First-principles data

[r2SCAN] triclinic BaSrEuBiO6 in P-1: 5p-projected electron count per Ba site in the occupied bands = 5.9, occupied Ba 5p band centre relative to the VBM = -11.05 eV, 5d-projected electron count per Eu site in the occupied bands = 1.3, occupied Eu 5d band centre relative to the VBM = -2.79 eV, 4f-projected electron count per Eu site in the occupied bands = 6.2, occupied Eu 4f band centre relative to the VBM = -0.98 eV